Q: What does r²SCAN-D4//PBE0-D3(BJ) give for the gas-phase reaction Co(Me-amd)2 + H2O → Co(OH)(Me-amd) + HMe-amd (Me-amd: N,N'-dimethylacetamidinato) (remark: not checked against measurements; a ground state's spin is unsure)?
A: The reaction enthalpy change, ΔH_rxn (298 K) is 52.1 kJ mol⁻¹.

Task: estimate the harmonic transition-state theory on optB88-vdW//rev-vdW-DF2 result for MoO2Br2(a) → MoOBr2(a) + O(a) on the Mo(321) facet (remark: the same calculation in rev-vdW-DF2 missed its lab check on barriers; a pose with a barely broken bond is lower; it probably has a faster way to split; further bonds break past the saddle).
Answer: log10 of the reverse rate constant in s⁻¹ at 300 °C, per site at unit coverages 8.6

Task: estimate the r²SCAN + a Boltzmann size-effect model result for CaCu5-type LaCu5 ((11-20) top surface, current along [0001], single crystal with fully diffuse surfaces) (remark: not checked against measurements; its bulk resistivity comes from a calculation that missed its lab check; the phonons aren't converged).
Answer: resistivity at 295 K for a film thickness of 5 nm 18.8 μΩ-cm, resistivity at 295 K for a film thickness of 10 nm 16.6 μΩ-cm and resistivity at 295 K for a film thickness of 20 nm 15.6 μΩ-cm

Q: What does r²SCAN-D4/SMD//B3LYP-D4 with no outer waters give for the aqueous conversion of [Cu(C4H13N3)(H2O)]⁺ (roughly tetrahedral, singlet, ligand bound by 3 amine N) to [Cu(C4H13N3)]⁺ (T-shaped, singlet, ligand bound by 3 amine N) (balanced by liquid water; ligand, in any protonation state: diethylenetriamine) (remark: not checked against measurements)?
A: The standard Gibbs free energy change at 25 °C is -8.4 kJ mol⁻¹.

Q: What does ωB97X-D3(BJ) give for gaseous AsO2Cl (name: chlorodioxoarsenic)?
A: The As(center)–O(ligand) distance is 1.596 Å, the R_As–Cl is 2.106 Å, the smallest Cl–As–O bond angle is 112 deg, the maximum Cl-As-O angle is 113 deg and the bond angle ∠(O–As–O) is 135 deg.

Task: estimate the vdW-DF2 result for CF on an initially clean (110) surface of RuAl (coverage 1.00 per nm², intact) (remark: the same calculation in r2SCAN+rVV10 missed its lab check; at best metastable, as a reacted form is lower in r2SCAN+rVV10).
Answer: adsorption energy, negative when adsorption is favourable -4.28 eV

Q: What does LAK on r²SCAN geometries give for an O atom (bonded to 2 In and 1 Ga; to 3 In and 1 Ga without the defect; 2.91 Å from the defect) at an O vacancy (charge +2; the missing O was bonded to 3 In; nearest metals In at 2.3 Å, In at 2.4 Å, In at 2.5 Å, In at 2.8 Å and Ga at 3.7 Å) in amorphous indium-gallium oxide (3:1 In:Ga) (remark: such values missed their lab check; a learned potential made the glass)?
A: The C_Q(¹⁷O) is 4.10 MHz.

Task: estimate the PBEsol ΔSCF on r²SCAN+rVV10 geometries result for a C atom (bonded to 3 H and N; C-N 1.45 Å; one of 3 alike) of intact adsorbed Al(NMe2)3 on Ru(0001), with a quarter layer of O in hcp hollows (2×2) (coverage 0.99 per nm²) (remark: not checked against measurements).
Answer: core-level C 1s binding-energy shift (relative to C bonded to 3 H and N in gaseous Al(NMe2)3, after adding the adsorbate-free surface's work function) -0.45 eV

Q: What does r²SCAN+rVV10 give for SOCl2/fluorinated m-HfO2(-111) (18.3 F nm⁻²) (coverage 0.76 per nm², intact) (remark: the surface is metastable, as it has a lower form; a bond of the surface opens)?
A: The shortest O_ads–Hf_surf bond distance is 2.33 Å, the largest adsorption-induced change in S-Cl bond length is -0.057 Å and the largest adsorption-induced change in S-O bond length is 0.026 Å.

Q: What does DFT-LDA give for polar orthorhombic (Pca21) Hf0.5Zr0.5O2 with Sc on 12.5% of the cation sites and compensating vacancies on 3.12% of the O sites (stress-free, one quasi-random Hf14Zr14Sc4O62 cell, single domain, axis 1 the long one and 3 along the polarization as counted from fluorite) (remark: not checked against measurements; the polar phase is strongly distorted; functionals disagree widely)?
A: The d33 piezoelectric coefficient is -0.2 pm/V and the effective d33,f of a film clamped by its substrate, along c is -0.26 pm/V.

Task: estimate the RPBE//r²SCAN+rVV10 result for the reaction N2H4 → NHNH2* + H* (dissociative adsorption) on bare Si(100), with buckled dimers (p(2×2)) (1.18 nm² cell) (remark: not checked against measurements).
Answer: adsorption energy prior to reaction (negative values indicate binding) -1.09 eV, product energy relative to the isolated reactants -1.42 eV and reaction energy (from the separated reactants to the product, at the best site found) -1.83 eV

Q: What does HSE06 on r²SCAN geometries give for a Ga atom (neighbours O at 1.82, 1.86 and 1.90 Å; H at 1.60 Å; nearest metal In at 3.17 Å; 1.6 Å from the defect) at an O vacancy holding one H (charge 0; as H on metal; the missing O was bonded to 1 In, 1 Ga and 1 Zn; nearest metals Ga at 1.8 Å, In at 2.0 Å, Zn at 2.5 Å, Zn at 2.8 Å and Ga at 3.6 Å) in glassy InGaZnO4 (remark: not checked against measurements; a learned potential made the glass; it may ionize in a larger cell; this method's Ga and In couplings were 30 to 70% too small in two measured radicals; the isotropic part lacks core polarization; this form is never the stable one in HSE06)?
A: The isotropic average Tr(A)/3 of the ⁶⁹Ga hyperfine tensor is -78.0 MHz, the smallest-magnitude principal value of the ⁶⁹Ga hyperfine tensor is -64.0 MHz, the principal ⁶⁹Ga HFCC (middle in magnitude) is -83.0 MHz and the principal ⁶⁹Ga HFCC (largest in magnitude) is -88.0 MHz.

Task: estimate the r²SCAN+rVV10 result for the reaction Si-N + NH3 → Si-NH2 + H-N of one molecule with one Si-N bond in Si2N2O with an amorphous structure (at one 1.75 Å bond picked as typical, with the attacked Si bonded to 4 N, and the leaving N to 3 Si at angles of 90° and 151° to the bond, in the product) (remark: a learned potential made the glass).
Answer: net atomic charge on the attacked Si (Bader) 3.13 e, Bader charge of the leaving nitrogen -1.99 e, net Bader charge on the reacting molecule's N -1.66 e and atoms-in-molecules (AIM) net charge of the transferred hydrogen 0.45 e

Task: estimate the HSE06 hybrid DFT result for an adatom of N on free-standing monolayer h-BN (remark: not checked against measurements).
Answer: binding energy of the free neutral atom to the sheet (positive if bound) 0.14 eV

Task: estimate the PBE0-D3(BJ)/SMD//B3LYP-D4 result for aqueous-phase silicon–nitrogen bond hydrolysis assisted by H2SO4 in silicon nitride modeled as the Si(NH2)3-NHSiH3 cluster (3 further explicit waters, etchant at 1 mol/L, its parts already together, associative path) (remark: this method missed its lab check).
Answer: Gibbs energy change ΔG for forming the prereaction complex from the separated reactants at 25 °C -44.8 kJ mol⁻¹, G(TS1) − G(separated reactants) for Si–O formation at 25 °C -30.9 kJ mol⁻¹, Gibbs energy change from the separated reactants to the first intermediate (adduct) at 25 °C -62.0 kJ mol⁻¹, ΔG of the second intermediate vs. separated reactants (adduct, 25 °C) -93.6 kJ mol⁻¹, ΔG(TS3, H transfer) vs. separated reactants at 25 °C -89.5 kJ mol⁻¹ and Gibbs free energy of the third intermediate (adduct) relative to the separated reactants at 25 °C -108.2 kJ mol⁻¹

Task: estimate the ωB97M-V without VV10//ωB97X-D3(BJ) result for gaseous IrCl(OH) (name: chloro(hydroxo)iridium).
Answer: permanent dipole moment 1.86 D

Task: estimate the PBE0-D3(BJ)/SMD//B3LYP-D4 result for the aqueous cleavage of the Si-N bond of Si(OH)2-NH in the ring Si(OH)2NH(SiH2NH) (a cluster model of silicon nitride) by water (3 further explicit waters, in pure water, associative path) (remark: this method missed its lab check; the change with temperature is unreliable; ωB97M-V's Si-N barriers are far below those from measured etch rates).
Answer: log10 of the Eyring rate constant per bond (s⁻¹) in pure water at 80 °C 5.0 and log10 of the Eyring rate constant per bond (s⁻¹) in pure water at 160 °C 4.8

Task: estimate the ωB97M-V//ωB97X-D3(BJ) result for the gas-phase dissociation Hf(NMe2)2(OH) → Hf(NMe2)(OH) + NMe2 (remark: not checked against measurements).
Answer: BDE(0 K) 3.63 eV

Task: estimate the ωB97M-V/C-PCM//B3LYP-D4 result for the aqueous-phase attack of the OH⁻ ion that cleaves the Si–N bond of Si(NH2)(OH)2-NHSiH3 (a cluster representing silicon nitride) (3 further explicit waters, etchant at 1 mol/L, associative path) (remark: this method missed its lab check).
Answer: Gibbs free energy of the third intermediate (adduct) relative to the separated reactants at 25 °C -4.7 kJ mol⁻¹, relative Gibbs energy of intermediate 4 (adduct, 25 °C, separated reactants taken as zero) 50.3 kJ mol⁻¹ and Gibbs free energy change from the separated reactants to the product complex at 25 °C -27.7 kJ mol⁻¹

Task: estimate the HSE06 on r²SCAN+rVV10 geometries result for ZrO2:Si (6.25 cat%) in the monoclinic P21/c phase (clamped to the polar phase's (111) plane at +3% biaxial strain, in its own lowest orientation, one quasi-random Zr30Si2O64 cell) (remark: not checked against measurements).
Answer: calculated bandgap (counting any defect levels) 5.20 eV

Q: What does r2SCAN meta-GGA give for Al on Zr's site next to C on O's site in monoclinic ZrO2 (P21/c) (charge +3, at a 3-fold site of O, C1 symmetry, local vibrational mode: the highest of 3, mainly a stretch of O-C) (remark: its lab check passed, but had no case like this)?
A: The ¹²C→¹³C isotope shift of the harmonic frequency for the defect's C atom is -34.6 cm-1 and the ¹⁶O → ¹⁸O isotope shift of the harmonic frequency for an O atom 1.27 Å from the defect C atom is -29.9 cm-1.

Q: What does r²SCAN+rVV10//rev-vdW-DF2 give for H loss from adsorbed MoO2(NH2)Br2 to give MoO2(NH)Br2* and H* on β-Mo2N(001) with Mo/N termination (remark: this method puts whole depositions too far uphill)?
A: The reaction energy E_rxn, non-interacting separate adsorbates is 0.59 eV.

Q: What does HSE06 on r²SCAN geometries give for an O atom (bonded to 1 In and 3 Zn; 1.83 Å from the defect) at interstitial H (charge -1; as a hydroxyl; nearest metals Zn at 2.3 Å, Zn at 2.4 Å, Zn at 2.4 Å, Zn at 2.5 Å and In at 2.8 Å) in amorphous indium-zinc oxide (1:5 In:Zn) (remark: such values missed their lab check; a learned potential made the glass; it may ionize in a larger cell; metals trap two of the electrons, and in HSE06 such forms are almost never as stable as charge +1)?
A: The C_Q(¹⁷O) is 1.86 MHz.

Q: What does HSE06 (partly with r²SCAN force constants) + T-matrix and Boltzmann transport give for the N_{i} defect in zincblende boron monophosphide (charge +1, no free-carrier scattering, 1e20 defects/cm³) (remark: the same calculation in r2SCAN missed its lab check on dopants that give free carriers; from a small supercell, whose images affect the defect strongly)?
A: The lattice thermal conductivity (LTC) at T = 200 K is 325 W m⁻¹ K⁻¹, the lattice thermal conductivity (LTC) at T = 400 K is 151 W m⁻¹ K⁻¹ and the lattice thermal conductivity (LTC) at T = 600 K is 107 W m⁻¹ K⁻¹.